Calculated properties

formula	symmetry	case	functional	remark	result
C7Y4	P2_1/c	-	HSE06 + SOC	-	Seebeck coeff. (intrinsic, 3rd most conductive direction, 900 K) 38 μV K⁻¹
Ag2Cr2RhS6	C2/m	-	r2SCAN + SOC	-	magnetocrystalline anisotropy energy per unit volume 0.31 MJ/m³; magnetocrystalline energy 0.21 meV per magnetic atom; anisotropy field B_a 2.9 T; magnetic hardness parameter √(K/(μ₀M_s²)) 2.37; theoretical limit of the magnetic energy product (BH)_max 14 kJ/m³
MoO3	P-1	-	DFT (r2SCAN)	-	polaron-renormalised hole mass 9.6 m_e
Cr3Mn3O8	C2/m	-	DFT (r2SCAN)	-	paramagnetic Curie temperature θ_p -232 K
PdAu2Bi	P4/mmm	-	DFT (r2SCAN)	-	EFG tensor eigenvalue V_zz for Au -14.7 ×10²¹ V/m²; η_Q(Au) 0.00
Cs5IrO6	C2/m	-	DFT (r2SCAN)	-	Fermi-level density of states g(E_F) in the presence of SOC 0.28 per eV per atom
Ca3CuPt	Pmmn	-	DFT (r2SCAN)	-	EFG tensor eigenvalue V_zz for Pt 13.4 ×10²¹ V/m²; η_Q(Pt) 0.35
AuPd5Pt6	Immm	197Au Mössbauer spectrum	DFT (r2SCAN)	-	quadrupole splitting ΔE_Q of Au 0.06 mm/s
BaNi2	P2_1/m	-	r2SCAN + SOC	-	magnetocrystalline anisotropy energy per unit volume 0.27 MJ/m³; magnetocrystalline energy 0.069 meV per magnetic atom
Bi3O7Ta	P-1	Ta antisite on the Bi site, 2i, frac. coords. 0.49 0.01 0.76, growth conditions minimizing the defect's E_form	r2SCAN with HSE06 band edges	-	formation energy with the Fermi level at midgap 0.45 eV
Zr5Pb3 on AlGaN2(000-1)	-	-	DFT (r2SCAN)	-	interface energy per unit area 0.39 J m-2
Ba2RhAu	P21/m	197Au Mössbauer spectrum	DFT (r2SCAN)	-	quadrupole splitting ΔE_Q of Au 2.86 mm/s; EFG tensor eigenvalue V_zz for Au 25.6 ×10²¹ V/m²; η_Q(Au) 0.56
Al2MgSr8	Immm	-	DFT (r2SCAN)	-	ω_p 1.72 eV; √⟨v_F²⟩ 3.28 ×10⁵ m/s; interconnect figure of merit ρλ 57.5 ×10⁻¹⁶ Ω m²; lowest plasma frequency ω_p 1.55 eV; largest principal plasma frequency 1.82 eV; ρ × λ (best axis) 54.8 ×10⁻¹⁶ Ω m²
Ca2Co2Ni15	R-3m	-	r2SCAN + SOC	-	μ_orb of Ca (spins ∥ c) -0.002 Bohr magnetons; μ_orb of Ca (spins ∥ a) -0.001 Bohr magnetons
monoclinic ZrO2	P21/c	Ca on Zr's site next to N on O's site	PBE0	Ca_Zr–N_O(+5) may not be converged	ε(5+/3+) − E_v 0.91 eV
CrF6K	R-3	-	GW (G0W0 from r2SCAN)	-	calculated energy band gap 2.91 eV
Cu(111) on lithium niobate-structured LiTaO3(11−20)	-	-	r2SCAN+rVV10	this method failed a lab check: a work of adhesion's change between two substrates	interfacial work of separation 0.73 J m-2; work of adhesion (capped at twice the metal surface energy) 0.73 J m-2; contact angle 127 °
AlMnPtTi	F-43m	-	DFT (r2SCAN)	-	conduction-band polaron mass 1.1 m_e
hexagonal GaMn3	-	neutral Ga vacancy, Ga-rich conditions	DFT (r2SCAN)	ends as Mn on Ga's site, 4.8 Å from a vacancy of Mn	E_f 1.73 eV
F7IrLa	P2_1/c	193Ir Mössbauer spectrum	DFT (r2SCAN)	-	quadrupole splitting ΔE_Q of Ir -6.72 mm/s; EFG tensor eigenvalue V_zz for Ir -43.6 ×10²¹ V/m²; η_Q(Ir) 0.04
Au2Ba5Mg	I4/mcm	-	DFT (r2SCAN)	-	highest Au NQR frequency 44.0 MHz
NiPd3Ga	C2/m	-	DFT (r2SCAN)	-	EFG tensor eigenvalue V_zz for Ni 1.81 ×10²¹ V/m²; η_Q(Ni) 0.45; Ni quadrupolar coupling constant C_Q (absolute value) 7.09 MHz; highest Ni NQR frequency 3.66 MHz; EFG tensor eigenvalue V_zz for Ga 4.55 ×10²¹ V/m²; η_Q(Ga) 0.76
O15Sr5Ta4	P-3c1	holes	r2SCAN + SOC	The holes are so heavy that they may hop rather than move in bands, which the calculation assumes	Seebeck coefficient S at T = 600 K and doping concentration 1e+18 cm⁻³ 851 μV K⁻¹; Seebeck coefficient S at T = 600 K and doping concentration 1e+19 cm⁻³ 653 μV K⁻¹; Seebeck coefficient S at T = 600 K and doping concentration 1e+20 cm⁻³ 454 μV K⁻¹; Seebeck coefficient S at T = 600 K and doping concentration 1e+21 cm⁻³ 255 μV K⁻¹
ordered SnTe0.25S0.75	Pm	-	r2SCAN + SOC	The undoped crystal's own electrons and holes change the coefficient by 10 μV/K or more up to 10¹⁸ per cm³ at 600 K and up to 10¹⁹ at 900 K, and the second set's often at heavier doping and lower temperature too. Those values hang on the gap, and on giving electrons and holes the same relaxation time. r2SCAN usually makes a gap too narrow. HSE06 gives these bands a gap of 0.66 eV	intrinsic S at 900 K 16 μV K⁻¹
F6MnSr	P-31c	-	r2SCAN + SOC	-	μ_orb of Mn (spins ∥ c) -0.017 Bohr magnetons; Mn orbital moment for magnetization along [1 −1 0] -0.017 Bohr magnetons
rhombohedral Bi2GeTe4(0001)/orthorhombic MgB7(001)	-	-	r2SCAN+rVV10 with HSE06 band edges	this method missed its lab check	CBO (Bi2GeTe4 − MgB7) -1.32 eV
O7P2Si	P6_3/m	-	DFT (r2SCAN)	-	polaron-renormalised hole mass 9.9 m_e
C8H6N2S6	P2_1/c	-	r2SCAN+rVV10 shifted to the HSE06 gap	-	index of refraction at 589 nm 1.77
Mg2O4Si	Cmc2_1	neutral Si vacancy, Si-rich conditions	DFT (r2SCAN)	-	unrelaxed formation energy E_f 15.43 eV
AuBa4LiO6	Cmcm	197Au Mössbauer spectrum	DFT (r2SCAN)	-	quadrupole splitting ΔE_Q of Au 3.35 mm/s; EFG tensor eigenvalue V_zz for Au 30.9 ×10²¹ V/m²; η_Q(Au) 0.35
C15H19AuClN3O	P2_1	197Au Mössbauer spectrum	r2SCAN+rVV10	-	quadrupole splitting ΔE_Q of Au -7.04 mm/s; EFG tensor eigenvalue V_zz for Au -66.4 ×10²¹ V/m²; η_Q(Au) 0.02
Ca2CoO6Ru	P-1	-	r2SCAN+U	-	C44 57.1 GPa; C55 91.7 GPa; C66 79.7 GPa; C14 -5.8 GPa; C15 15.4 GPa; C16 5.2 GPa